Relaxed structures from a DFT study of a Ga vacancy near the interface of SiO2 on the polar faces of GaN

They can include metastable forms and reference structures, such as a clean host or a free molecule. Learned potentials proposed many of the starting structures, and made any amorphous part.

A periodic cell (Ga78H6N75O73Si33, charge +2, net moment 1 μB), relaxed in r2SCAN:
265
Lattice="11.4786 0 0 -0.4415 11.4701 0 0.483 -0.349 25.1699" pbc="T T T"
N 8.596 7.178 0.494
N 5.588 7.872 0.491
N 9.393 4.111 0.658
N 6.256 4.865 0.688
N 0.157 6.474 0.664
N 1.055 3.432 0.82
N 3.206 5.819 0.805
N 10.812 9.544 0.847
N 1.942 0.365 0.882
N 10.375 1.133 0.882
N 7.161 1.796 0.895
N 4.121 2.698 0.948
N 7.749 10.332 0.869
Ga 8.061 5.41 1.234
Ga 11.146 4.713 1.323
Ga 10.319 7.723 1.291
Ga 7.194 8.493 1.278
N 4.459 10.811 1.346
Ga 8.998 2.361 1.406
Ga 2.787 4.028 1.435
Ga 5.04 6.274 1.355
Ga 1.819 7.1 1.444
Ga 3.635 0.945 1.51
Ga 0.61 1.659 1.495
Ga 5.909 3.168 1.493
Ga 1.159 9.984 1.465
Ga 9.518 10.845 1.507
Ga 6.801 0.003 1.55
N 3.74 10.014 2.021
N 8.093 5.504 3.219
N 7.239 8.556 3.25
N 4.111 9.456 3.233
N 11.183 4.737 3.289
N 5.019 6.305 3.3
N 10.298 7.785 3.267
N 3.705 0.962 3.441
N 0.626 1.691 3.414
N 8.995 2.439 3.357
N 5.905 3.22 3.411
N 2.801 4.013 3.363
N 1.917 7.06 3.375
N 1.049 10.1 3.398
N 9.459 10.848 3.426
N 6.824 0.157 3.464
Ga 8.546 7.265 3.939
Ga 5.517 8.055 3.935
Ga 10.327 1.179 4.042
Ga 1.03 3.493 4.007
Ga 9.414 4.246 3.951
Ga 6.356 5.025 3.979
Ga 3.265 5.788 3.991
Ga 0.122 6.514 3.976
Ga 2.339 8.831 4.033
Ga 10.765 9.547 4.013
Ga 7.7 10.315 4.033
Ga 1.928 0.413 4.063
Ga 7.251 1.963 4.051
Ga 4.122 2.758 4.059
Ga 4.63 11.246 4.135
N 1.026 3.483 5.935
N 9.402 4.261 5.902
N 6.335 5.031 5.922
N 3.265 5.784 5.922
N 0.148 6.534 5.92
N 8.53 7.293 5.9
N 5.45 8.089 5.885
N 10.776 9.571 5.949
N 1.92 0.409 5.987
N 10.316 1.182 5.981
N 7.205 1.952 5.974
N 4.112 2.733 5.99
N 2.391 8.853 5.954
N 7.674 10.338 5.968
N 4.577 11.129 6.022
Ga 6.814 0.163 6.633
Ga 3.667 0.942 6.633
Ga 0.613 1.704 6.619
Ga 8.976 2.478 6.573
Ga 5.893 3.254 6.603
Ga 2.771 4.023 6.601
Ga 11.171 4.741 6.571
Ga 8.086 5.524 6.611
Ga 5.018 6.297 6.599
Ga 1.934 7.049 6.553
Ga 10.289 7.804 6.584
Ga 7.222 8.562 6.61
Ga 4.149 9.33 6.638
Ga 1.04 10.104 6.643
Ga 9.452 10.842 6.6
N 8.95 2.473 8.492
N 5.87 3.254 8.536
N 2.735 4.033 8.528
N 11.163 4.729 8.505
N 1.951 7.062 8.468
N 10.284 7.811 8.523
N 9.462 10.832 8.534
N 6.796 0.16 8.567
N 3.665 0.928 8.559
N 0.628 1.692 8.563
N 8.059 5.523 8.57
N 5.017 6.297 8.552
N 7.221 8.57 8.562
N 4.158 9.332 8.584
N 1.042 10.109 8.601
Ga 0.181 6.535 9.048
Ga 10.291 1.194 9.069
Ga 4.072 2.758 9.106
Ga 7.193 1.973 9.175
Ga 0.997 3.481 9.241
Ga 9.396 4.238 9.175
Ga 3.242 5.793 9.216
Ga 8.536 7.295 9.237
Ga 2.364 8.809 9.19
Ga 7.703 10.355 9.214
Ga 4.572 11.153 9.171
Ga 1.927 0.419 9.283
Ga 6.289 5.011 9.279
Ga 5.487 8.043 9.258
Ga 10.767 9.556 9.255
N 10.251 1.204 10.94
N 0.244 6.539 10.91
N 3.999 2.786 10.978
N 7.143 1.976 11.113
N 9.374 4.223 11.109
N 3.25 5.787 11.129
N 2.402 8.813 11.127
N 4.551 11.173 11.134
N 8.53 7.282 11.203
N 7.759 10.382 11.152
N 1.945 0.425 11.329
N 0.918 3.451 11.255
N 6.231 4.982 11.286
N 5.503 8.068 11.265
N 10.801 9.501 11.272
Ga 4.153 9.367 11.534
Ga 6.817 0.179 11.734
Ga 8.937 2.434 11.716
Ga 5.736 3.143 11.75
Ga 11.122 4.864 11.659
Ga 10.366 7.61 11.719
Ga 9.553 10.922 11.727
Ga 3.769 1.071 11.776
Ga 0.449 1.592 11.755
Ga 2.739 4.026 11.833
Ga 8.033 5.468 11.809
Ga 1.918 7.015 11.83
Ga 7.292 8.628 11.919
Ga 1.105 10.044 11.932
Ga 4.924 6.29 12.014
O 10.633 6.068 13.103
O 10.947 0.321 13.236
O 4.902 2.048 13.205
H 1.72 6.907 13.337
H 2.765 3.987 13.356
O 8.911 1.974 13.467
O 6.177 11.258 13.455
O 8.181 5.327 13.597
O 7.43 8.917 13.712
O 1.425 9.689 13.663
O 4.758 6.422 13.835
Si 9.801 0.918 14.298
Si 9.604 5.586 14.287
Si 7.06 10.329 14.425
Si 4.957 2.426 14.807
O 8.464 11.117 14.788
O 6.039 3.649 14.894
Si 2.352 9.492 14.946
O 3.537 10.622 14.87
O 10.135 4.237 14.976
O 3.094 8.06 15.05
Si 3.905 6.666 15.19
O 3.492 2.869 15.32
O 9.617 6.811 15.346
O 2.822 5.45 15.399
O 10.556 1.669 15.512
O 5.455 1.187 15.698
O 0.969 3.484 15.714
O 6.062 10.201 15.715
Si 4.711 11.077 15.903
Si 10.878 3.197 15.961
Si 2.491 3.97 15.96
O 7.354 5.803 16.082
Si 6.758 4.282 16.205
O 1.475 9.713 16.273
Si 8.486 6.918 16.483
O 4.776 6.76 16.6
O 7.877 3.245 16.737
O 8.097 8.487 16.671
O 10.366 9.91 16.734
O 5.604 4.401 17.346
Si 0.346 9.587 17.383
Si 8.925 9.657 17.436
O 4.13 10.885 17.402
O 10.334 3.354 17.499
O 2.656 3.975 17.552
O 7.995 10.962 17.662
Si 5.236 5.886 17.907
O 9.067 6.471 17.93
O 0.328 8.074 18.005
Si 8.809 3.173 18.072
O 0.7 10.702 18.526
O 6.553 6.377 18.771
Si 4.785 -0.047 18.901
O 8.596 1.78 18.863
Si 2.684 4.817 18.91
Si 7.92 0.322 18.961
O 1.376 5.771 19.046
O 4.01 5.755 18.956
O 9.344 9.227 18.957
O 6.326 0.393 19.065
O 8.328 4.321 19.122
Si 8.097 5.926 19.108
O 3.884 1.258 19.234
Si 0.87 7.282 19.307
O 2.162 8.137 19.786
O 3.956 10.163 19.883
Si 1.014 -0.161 20.019
O 2.755 3.671 20.046
O 1.476 1.377 20.182
Si 2.941 2.087 20.268
Si 9.311 10.085 20.328
O 7.956 10.985 20.322
O 8.587 6.547 20.521
O 11.194 7.203 20.463
O 10.53 11.126 20.521
Si 2.733 9.389 20.598
O 1.554 10.432 20.978
Si 9.791 7.361 21.231
O 9.37 8.919 21.438
O 3.64 2.009 21.732
O 5.595 0.271 22.033
O 3.211 8.792 22.036
Si 4.778 1.493 22.73
Ga 5.816 10.268 22.742
O 9.881 6.802 22.799
O 5.663 8.51 23.001
O 0.973 7.601 23.16
Si 2.337 8.413 23.334
O 5.624 2.726 23.415
O 8.41 4.093 23.501
O 11.104 4.512 23.53
O 7.336 6.365 23.511
O 1.302 0.727 23.637
O 10.007 2.092 23.575
O 2.391 5.089 23.554
O 5.072 5.851 23.652
Ga 0.719 5.898 23.827
O 8.26 8.57 23.842
O 9.806 10.608 23.796
O 7.095 10.933 23.812
O 3.956 0.686 23.948
Ga 6.662 4.228 23.916
Si 8.767 7.046 23.933
Si 9.861 3.623 23.997
Si 6.011 7.27 23.967
Ga 11.025 0.739 24.088
O 2.117 9.821 24.128
Si 2.533 -0.023 24.295
Si 3.553 5.867 24.278
Si 8.385 10.105 24.284
O 3.264 7.497 24.352
H 7.621 1.395 25.042
H 1.564 3.061 24.966
H 11.291 9.288 24.998
H 4.672 2.347 25.099

A periodic cell (Ga78H6N75O73Si33, charge -1, net moment 2 μB), relaxed in r2SCAN:
265
Lattice="11.4786 0 0 -0.4415 11.4701 0 0.483 -0.349 25.1699" pbc="T T T"
N 8.602 7.179 0.519
N 5.618 7.862 0.492
N 9.435 4.151 0.698
N 6.264 4.897 0.733
N 0.191 6.493 0.724
N 7.758 10.359 0.848
N 1.967 0.292 0.906
N 10.392 1.146 0.934
N 7.249 1.914 0.898
N 1.072 3.43 0.874
N 3.198 5.906 0.861
N 10.784 9.553 0.889
N 4.622 11.268 0.852
N 4.1 2.763 1.01
Ga 8.068 5.426 1.262
Ga 10.327 7.729 1.311
Ga 7.171 8.536 1.304
Ga 9.05 2.409 1.449
Ga 11.188 4.745 1.368
Ga 5.038 6.315 1.404
Ga 6.857 0.11 1.481
Ga 3.664 0.944 1.534
Ga 0.659 1.622 1.518
Ga 5.909 3.192 1.506
Ga 2.788 4.102 1.475
Ga 1.859 7.366 1.478
Ga 1.214 9.815 1.477
Ga 9.521 10.845 1.528
N 11.187 4.73 3.338
N 8.102 5.495 3.256
N 5.037 6.275 3.348
N 10.298 7.776 3.302
N 7.226 8.54 3.278
N 6.801 0.141 3.409
N 0.633 1.681 3.446
N 8.999 2.436 3.402
N 5.915 3.204 3.434
N 2.808 4.009 3.411
N 1.916 7.049 3.441
N 1.047 10.089 3.445
N 3.704 0.929 3.456
N 4.13 9.327 3.511
N 9.449 10.842 3.455
Ga 8.536 7.272 3.946
Ga 10.334 1.167 4.047
Ga 7.234 1.92 4.041
Ga 4.13 2.721 4.048
Ga 1.041 3.483 4.019
Ga 9.418 4.242 3.973
Ga 6.354 5.015 3.991
Ga 3.264 5.803 4.003
Ga 0.152 6.521 3.985
Ga 5.434 8.088 3.968
Ga 10.78 9.545 4.017
Ga 7.669 10.305 4.007
Ga 4.576 11.057 4.016
Ga 1.937 0.378 4.059
Ga 2.414 8.841 4.051
N 9.409 4.248 5.938
N 8.543 7.28 5.928
N 1.927 0.403 6.011
N 10.326 1.173 6.006
N 7.223 1.934 5.983
N 4.126 2.721 6
N 1.035 3.474 5.967
N 6.351 5.007 5.952
N 3.281 5.778 5.958
N 0.151 6.523 5.956
N 5.491 8.042 5.98
N 2.369 8.839 6.035
N 10.767 9.566 5.976
N 7.674 10.328 5.971
N 4.594 11.13 6.014
Ga 6.8 0.143 6.607
Ga 3.698 0.916 6.595
Ga 0.625 1.69 6.615
Ga 8.985 2.461 6.576
Ga 5.908 3.232 6.591
Ga 2.795 4.016 6.582
Ga 11.177 4.739 6.568
Ga 8.095 5.516 6.617
Ga 5.038 6.281 6.616
Ga 1.942 7.044 6.558
Ga 10.297 7.795 6.583
Ga 7.232 8.549 6.617
Ga 4.162 9.322 6.585
Ga 1.042 10.09 6.635
Ga 9.444 10.833 6.592
N 8.969 2.457 8.518
N 5.894 3.238 8.547
N 2.766 4.029 8.526
N 11.168 4.731 8.518
N 1.963 7.043 8.496
N 10.293 7.805 8.541
N 6.816 0.15 8.571
N 3.684 0.922 8.552
N 0.638 1.69 8.591
N 8.076 5.511 8.599
N 5.036 6.277 8.588
N 7.246 8.564 8.592
N 4.174 9.322 8.594
N 1.046 10.103 8.617
N 9.468 10.833 8.551
Ga 0.192 6.536 9.047
Ga 10.302 1.179 9.09
Ga 4.092 2.745 9.086
Ga 4.589 11.14 9.137
Ga 1.956 0.401 9.236
Ga 7.208 1.952 9.173
Ga 1.026 3.504 9.185
Ga 9.41 4.222 9.181
Ga 3.261 5.787 9.214
Ga 8.55 7.287 9.243
Ga 5.501 8.037 9.24
Ga 2.38 8.803 9.166
Ga 10.773 9.554 9.245
Ga 7.711 10.348 9.216
Ga 6.306 4.996 9.28
N 0.253 6.54 10.92
N 10.299 1.188 10.998
N 4.023 2.782 10.969
N 7.168 1.96 11.127
N 9.394 4.199 11.132
N 3.271 5.791 11.138
N 2.41 8.814 11.126
N 4.565 11.171 11.115
N 0.964 3.501 11.207
N 8.543 7.272 11.228
N 7.768 10.375 11.163
N 1.972 0.422 11.33
N 6.246 4.974 11.306
N 5.518 8.063 11.277
N 10.811 9.492 11.256
Ga 4.166 9.365 11.499
Ga 0.546 1.668 11.562
Ga 6.823 0.16 11.736
Ga 3.795 1.062 11.75
Ga 5.761 3.133 11.737
Ga 11.136 4.869 11.65
Ga 10.379 7.621 11.704
Ga 8.959 2.409 11.751
Ga 2.778 4.034 11.817
Ga 8.05 5.455 11.812
Ga 1.933 7.019 11.823
Ga 9.555 10.886 11.772
Ga 7.299 8.625 11.926
Ga 1.101 10.036 11.914
Ga 4.94 6.295 12.014
O 10.658 6.036 13.124
O 4.907 2.04 13.202
H 2.766 3.956 13.34
H 1.741 6.897 13.331
O 10.743 0.033 13.369
O 6.104 11.186 13.441
O 8.869 1.906 13.492
O 8.19 5.303 13.606
O 1.376 9.641 13.649
O 7.437 8.91 13.731
O 4.737 6.429 13.846
Si 9.616 5.559 14.288
Si 9.701 0.818 14.353
Si 6.973 10.289 14.455
Si 4.951 2.41 14.797
O 6.027 3.637 14.896
Si 2.29 9.479 14.941
O 3.438 10.646 14.876
O 10.129 4.202 14.981
O 8.267 11.151 14.97
O 3.065 8.064 15.081
Si 3.873 6.662 15.192
O 3.489 2.859 15.322
O 2.789 5.438 15.382
O 9.609 6.781 15.354
O 10.526 1.618 15.507
O 5.441 1.16 15.68
O 0.958 3.431 15.704
O 5.925 10.107 15.7
Si 10.862 3.141 15.949
Si 2.471 3.954 15.946
Si 4.633 11.063 15.9
O 7.32 5.808 16.072
Si 6.741 4.282 16.201
O 1.398 9.699 16.258
Si 8.465 6.909 16.475
O 4.738 6.736 16.609
O 7.871 3.257 16.726
O 8.066 8.474 16.658
O 10.301 9.94 16.738
O 5.589 4.386 17.344
Si 0.281 9.603 17.385
Si 8.86 9.665 17.436
O 4.07 10.91 17.403
O 10.325 3.317 17.491
O 2.633 3.981 17.537
O 7.891 10.936 17.667
Si 5.212 5.867 17.915
O 9.041 6.459 17.919
O 0.25 8.087 17.997
Si 8.796 3.162 18.064
O 0.659 10.725 18.507
O 8.564 1.768 18.835
O 6.535 6.355 18.77
Si 4.734 -0.018 18.903
Si 2.64 4.818 18.901
O 9.287 9.232 18.95
Si 7.866 0.318 18.972
O 3.986 5.73 18.961
O 1.343 5.79 18.995
O 6.274 0.43 19.065
O 8.325 4.313 19.113
Si 8.086 5.92 19.114
O 3.833 1.297 19.19
Si 0.833 7.299 19.29
O 2.142 8.155 19.7
O 3.895 10.195 19.859
Si 0.984 -0.171 20.023
O 2.668 3.674 20.03
O 1.466 1.359 20.21
Si 2.922 2.097 20.281
Si 9.268 10.089 20.331
O 7.933 11.004 20.31
O 8.587 6.546 20.51
O 11.178 7.205 20.456
O 10.493 11.132 20.492
Si 2.71 9.374 20.58
O 1.501 10.386 20.956
Si 9.782 7.358 21.256
O 9.368 8.92 21.425
O 3.695 2.058 21.687
O 3.193 8.719 21.967
O 5.522 0.228 22.204
Si 4.764 1.531 22.779
O 9.867 6.791 22.797
O 5.734 8.47 22.966
O 0.979 7.586 23.181
Ga 5.642 10.289 23.207
Si 2.342 8.418 23.311
O 5.631 2.777 23.414
O 11.107 4.547 23.544
O 7.352 6.356 23.524
O 10.031 2.12 23.61
O 8.417 4.093 23.558
O 2.412 5.077 23.616
O 1.278 0.777 23.689
O 5.093 5.813 23.693
O 7.262 10.991 23.678
O 8.324 8.57 23.85
O 9.905 10.585 23.819
Ga 0.752 5.902 23.926
O 3.831 0.888 23.988
Si 9.879 3.649 24.046
Ga 6.656 4.27 23.964
Si 8.774 7.04 23.966
Si 6.015 7.266 23.972
O 2.099 9.884 23.962
Ga 11.017 0.753 24.151
Si 2.513 0.001 24.322
Si 3.569 5.885 24.328
O 3.322 7.511 24.262
Si 8.448 10.114 24.255
H 7.716 1.518 25.044
H 1.59 3.058 25.02
H 11.263 9.304 25.041
N 4.851 10.182 25.024
H 4.619 2.38 25.162

A periodic cell (Ga78H6N75O73Si33, charge +2, net moment 1 μB), relaxed in r2SCAN:
265
Lattice="11.4786 0 0 -0.4415 11.4701 0 0.483 -0.349 25.1699" pbc="T T T"
N 8.591 7.203 0.501
N 5.606 7.914 0.471
N 9.419 4.164 0.66
N 6.257 4.921 0.682
N 0.166 6.507 0.674
N 7.217 1.92 0.84
N 1.067 3.461 0.827
N 3.215 5.87 0.806
N 10.797 9.555 0.84
N 7.776 10.364 0.823
N 4.631 10.89 0.824
N 1.963 0.377 0.875
N 10.384 1.157 0.876
N 4.123 2.76 0.941
N 4.12 9.893 0.871
Ga 11.161 4.748 1.347
Ga 8.065 5.44 1.254
Ga 10.311 7.733 1.315
Ga 7.199 8.526 1.309
Ga 9.05 2.431 1.418
Ga 2.787 4.093 1.449
Ga 5.042 6.327 1.385
Ga 7.021 0.172 1.522
Ga 0.604 1.692 1.504
Ga 5.914 3.229 1.493
Ga 1.82 7.105 1.485
Ga 1.095 10.006 1.489
Ga 9.54 10.867 1.516
Ga 3.517 1.117 1.611
N 8.091 5.5 3.229
N 11.178 4.736 3.302
N 5.025 6.284 3.314
N 10.286 7.783 3.277
N 7.217 8.544 3.258
N 6.782 0.139 3.38
N 3.702 0.932 3.447
N 0.623 1.689 3.416
N 8.983 2.434 3.359
N 5.903 3.214 3.402
N 2.804 4.005 3.37
N 1.902 7.057 3.392
N 4.121 9.335 3.431
N 1.04 10.093 3.405
N 9.445 10.847 3.423
Ga 7.222 1.941 4.048
Ga 1.03 3.494 4.023
Ga 9.406 4.245 3.97
Ga 6.348 5.028 3.995
Ga 3.269 5.794 4.008
Ga 0.12 6.519 3.998
Ga 8.523 7.27 3.955
Ga 5.423 8.09 3.974
Ga 2.414 8.846 4.045
Ga 10.757 9.539 4.03
Ga 7.671 10.295 4.022
Ga 4.567 11.047 4.05
Ga 1.91 0.391 4.085
Ga 10.318 1.175 4.053
Ga 4.135 2.747 4.079
N 1.021 3.473 5.945
N 9.396 4.249 5.913
N 6.332 5.009 5.934
N 3.26 5.774 5.936
N 0.139 6.521 5.936
N 8.528 7.282 5.911
N 1.913 0.398 5.997
N 10.31 1.173 5.984
N 7.2 1.932 5.962
N 4.106 2.72 5.995
N 5.466 8.047 5.953
N 2.356 8.838 5.996
N 10.76 9.564 5.957
N 7.657 10.329 5.954
N 4.575 11.124 5.995
Ga 6.784 0.144 6.623
Ga 3.679 0.914 6.624
Ga 0.609 1.693 6.629
Ga 8.966 2.464 6.577
Ga 5.891 3.236 6.61
Ga 2.767 4.014 6.612
Ga 11.164 4.731 6.584
Ga 8.079 5.514 6.623
Ga 5.019 6.281 6.627
Ga 1.927 7.044 6.571
Ga 10.282 7.793 6.597
Ga 7.213 8.546 6.627
Ga 4.143 9.317 6.62
Ga 9.432 10.832 6.602
Ga 1.03 10.086 6.66
N 8.941 2.459 8.495
N 5.866 3.235 8.542
N 2.73 4.016 8.537
N 11.155 4.715 8.516
N 1.944 7.04 8.488
N 10.278 7.798 8.535
N 9.45 10.82 8.537
N 6.789 0.145 8.565
N 3.658 0.912 8.557
N 0.619 1.679 8.57
N 8.052 5.509 8.582
N 5.01 6.272 8.579
N 7.222 8.559 8.581
N 4.151 9.319 8.589
N 1.029 10.098 8.617
Ga 10.283 1.18 9.075
Ga 4.066 2.738 9.11
Ga 0.175 6.521 9.061
Ga 7.185 1.952 9.179
Ga 0.991 3.467 9.248
Ga 9.388 4.223 9.183
Ga 3.235 5.775 9.234
Ga 2.359 8.795 9.19
Ga 7.693 10.344 9.222
Ga 4.564 11.135 9.169
Ga 1.922 0.405 9.287
Ga 6.284 4.992 9.293
Ga 8.53 7.282 9.251
Ga 5.479 8.03 9.258
Ga 10.756 9.544 9.264
N 10.244 1.188 10.947
N 0.235 6.523 10.924
N 3.994 2.77 10.984
N 7.138 1.96 11.119
N 9.367 4.207 11.118
N 3.241 5.769 11.148
N 2.393 8.797 11.132
N 4.545 11.158 11.138
N 8.523 7.266 11.219
N 7.751 10.369 11.162
N 1.938 0.411 11.335
N 0.911 3.436 11.262
N 6.225 4.965 11.3
N 5.496 8.052 11.273
N 10.792 9.486 11.282
Ga 4.145 9.35 11.53
Ga 6.807 0.163 11.741
Ga 8.929 2.417 11.723
Ga 11.115 4.847 11.668
Ga 10.359 7.597 11.728
Ga 9.545 10.907 11.736
Ga 3.762 1.054 11.778
Ga 0.444 1.577 11.757
Ga 5.73 3.126 11.756
Ga 2.732 4.007 11.843
Ga 8.026 5.452 11.822
Ga 1.91 7.001 11.84
Ga 7.283 8.614 11.926
Ga 1.099 10.028 11.935
Ga 4.918 6.276 12.022
O 10.631 6.044 13.118
O 10.935 0.303 13.246
O 4.898 2.036 13.215
H 1.71 6.904 13.348
H 2.753 3.955 13.366
O 8.909 1.966 13.478
O 6.171 11.255 13.466
O 8.176 5.309 13.611
O 7.422 8.91 13.72
O 1.421 9.679 13.668
O 4.751 6.41 13.846
Si 9.794 0.905 14.307
Si 9.598 5.57 14.299
Si 7.052 10.321 14.432
Si 4.952 2.413 14.815
O 8.453 11.109 14.807
O 6.036 3.633 14.91
O 3.528 10.612 14.883
O 10.122 4.226 15.005
Si 2.345 9.481 14.951
O 3.089 8.05 15.067
Si 3.899 6.655 15.199
O 3.487 2.857 15.329
O 2.814 5.44 15.411
O 9.608 6.801 15.353
O 10.551 1.654 15.523
O 5.446 1.176 15.712
O 0.963 3.471 15.729
O 6.055 10.19 15.725
Si 4.704 11.066 15.912
Si 10.873 3.18 15.977
Si 2.486 3.958 15.966
O 7.351 5.785 16.099
Si 6.754 4.263 16.221
O 1.463 9.705 16.277
Si 8.481 6.905 16.491
O 4.772 6.745 16.61
O 8.088 8.473 16.681
O 10.351 9.91 16.741
O 7.87 3.225 16.759
O 5.602 4.386 17.363
Si 0.333 9.583 17.383
Si 8.912 9.648 17.439
O 4.125 10.874 17.416
O 10.331 3.329 17.519
O 2.657 3.961 17.559
O 7.981 10.95 17.68
Si 5.233 5.873 17.917
O 9.064 6.46 17.938
O 0.306 8.069 18.004
Si 8.806 3.155 18.089
O 0.69 10.698 18.528
O 6.55 6.364 18.786
Si 4.776 -0.049 18.91
O 8.593 1.765 18.89
Si 2.677 4.811 18.911
Si 7.908 0.311 18.977
O 4.006 5.744 18.968
O 1.37 5.768 19.036
O 9.333 9.216 18.962
O 6.316 0.391 19.082
O 8.329 4.308 19.138
Si 8.095 5.913 19.116
O 3.873 1.257 19.241
Si 0.865 7.278 19.297
O 2.162 8.138 19.756
O 3.952 10.169 19.907
Si 1.004 -0.171 20.022
O 2.733 3.668 20.052
O 1.472 1.364 20.203
Si 2.932 2.087 20.275
Si 9.304 10.073 20.331
O 7.933 10.957 20.343
O 8.591 6.538 20.528
O 11.203 7.198 20.469
O 10.515 11.125 20.518
Si 2.724 9.376 20.594
O 1.537 10.411 20.981
Si 9.797 7.349 21.234
O 9.377 8.909 21.442
O 3.645 2.024 21.737
O 5.633 0.331 22.022
O 3.194 8.754 22.023
Si 4.8 1.534 22.726
Ga 5.929 10.331 22.651
O 9.884 6.79 22.803
O 5.687 8.592 23.006
O 0.941 7.639 23.185
Si 2.31 8.446 23.331
O 5.639 2.774 23.41
O 8.435 4.141 23.511
O 11.138 4.516 23.525
O 7.333 6.396 23.504
O 9.996 2.114 23.597
O 2.398 5.139 23.559
O 5.054 5.933 23.634
O 1.333 0.824 23.658
O 7.219 10.985 23.711
Ga 0.719 5.926 23.837
O 8.297 8.586 23.827
O 9.901 10.608 23.788
Ga 6.683 4.27 23.917
Si 8.775 7.054 23.938
Si 6.014 7.319 23.937
O 3.989 0.719 23.951
Si 9.881 3.654 24.003
Ga 11.05 0.774 24.081
O 2.095 9.883 24.068
Si 8.461 10.121 24.236
Si 2.553 0.024 24.278
Si 3.549 5.931 24.284
O 3.234 7.555 24.377
H 7.699 1.521 24.986
H 1.571 3.09 24.973
H 11.276 9.297 24.99
H 4.65 2.376 25.091
